Calculated properties

crystal  case  theory  remark  reaction energy from the separated reactants to the separated products [eV]
diamond(100)(2×1) with each dimer atom capped by one H  etch step (*C)2(*CH)CH + Cl(g) → (*C)2(*CH)C• + HCl(g) (Cl• taking H), 1.01 nm² surface cell  HSE06-D3(BJ)//r2SCAN+rVV10  not checked against measurements; without the halogen atom's spin-orbit coupling  0.09